Simulation summary

c-Si, Sb_Si-C_i associate, charge -1, atom: Si with 1 C at 1.77 Å, 2 Si at 2.30 Å and 1 Sb at 2.63 Å, 1.8 Å from the defect; PBEsol ΔSCF on r²SCAN geometries (remark: such values missed their lab check; one k-point can split like atoms by about 0.3 eV; the frozen core may make Si's shifts 10 to 20% too large); Si 2p core-electron binding energy shift (ΔCEBE) relative to the pristine lattice: -0.18 eV
a free-standing (010) film of 6 cation layers cut from antipolar orthorhombic (Pbca) ZrO2, indexed on a 10.1 × 5.3 × 5.1 Å cell, with 5 H2O taken up on each face per 51 Å² cell; r²SCAN+rVV10 (remark: not checked against measurements); E_form from bulk monoclinic P21/c and free molecular H2O at 0 K: -51.8 meV per cation; energy of the parent bulk crystal relative to the bulk monoclinic (P21/c) phase: 21.0 meV per cation
β-Si3N4(0001) surface with 6.0 OH and 6.0 NH groups per nm², etch step (*N)2(*NH)SiF + HF(g) + H2O(g) → (*N)(*NH)SiF2 + *NH + H2O(g) (HF breaking the Si-N back bond (to *N), with H2O as the proton's relay), periodic surface cell, 1.50 nm² in area; transition-state theory on HSE06-D3(BJ)//r²SCAN+rVV10 (remark: r2SCAN+rVV10 missed its lab check on barriers; the surface is metastable, as it has a lower form); common logarithm of the elementary-step rate constant in s⁻¹ at 25 °C, referenced to the adsorbed state: -11.0; common logarithm of the elementary-step rate constant in s⁻¹ at 250 °C, referenced to the adsorbed state: -1.5; common logarithm of the elementary-step rate constant in s⁻¹ at 600 °C, referenced to the adsorbed state: 3.5
(21-31) twin in hcp Ru doped with C at the boundary, energetically preferred interstitial position, 0.93 nm² of boundary area per solute atom; r²SCAN (remark: this method missed its lab check); energy of the segregated solute minus that of the solute on an interstitial site in bulk Ru: -1.44 eV
TiN(001)/monoclinic ZrO2(010)/TiN(001) capacitor with excess oxygen (5.5 atoms/nm²), model's 2 O atoms bonded to two Ti and two Zr in the monoclinic ZrO2(010) in a stack; PBEsol on r²SCAN geometries (remark: atoms' shifts narrowly missed their lab check; one small model of the interface; the shift's zero is unsure by a few tenths of an eV); site-averaged O 1s core-level binding-energy shift (initial-state approximation, referenced to the mean for monoclinic ZrO2(010) sites 3 to 5.5 Å from the metal): 0.14 eV; lowest O 1s binding-energy shift in the initial-state approximation, with respect to the average for atoms 3–5.5 Å from the metal in monoclinic ZrO2(010): 0.03 eV; maximum initial-state (IS) O 1s core-level binding-energy shift, with zero at the mean line 3–5.5 Å into the monoclinic ZrO2(010) from the metal: 0.24 eV
Mo((CH3)3CN) adsorbed on Mo/N-terminated β-Mo2N(001); optB88-vdW//rev-vdW-DF2 (remark: the same calculation in rev-vdW-DF2 missed its lab check; the program warned about an electronic state); ΔEf [Mo(s), CH4(g), NH3(g), H2(g) reference]: 2.90 eV
clean (110) facet of W, reaction WCl5 → WCl4* + Cl* at a full inhibitor layer of (dimethylamino)trimethylsilane (bound by SiMe3(NMe2) → SiC5H14N* + ½ H2; 2.0 per nm²), 1.48 nm² of surface per supercell; r²SCAN+rVV10 (remark: not checked against measurements; from a constrained structure, not a true saddle; the inhibitors move aside, over an unknown barrier); transition-state energy referenced to the reactants at infinite separation: -4.65 eV; ΔE‡ (from the adsorbed state): 0.44 eV
MoCl adsorbed on Si-terminated tetragonal MoSi2(112) precovered with 7.3 Si per nm², 1.24 nm² cell; rev-vdW-DF2 (remark: the surface itself rearranges; the layer rearranges into a higher form than its reference, and a lower one may exist; the search may have missed a lower arrangement of the layer); minimum bond length from adsorbed-species molybdenum to surface silicon: 2.48 Å; nearest-neighbor distance from adsorbate Mo to surface Mo: 3.20 Å; r(Mo–Cl) within the adsorbate: 2.39 Å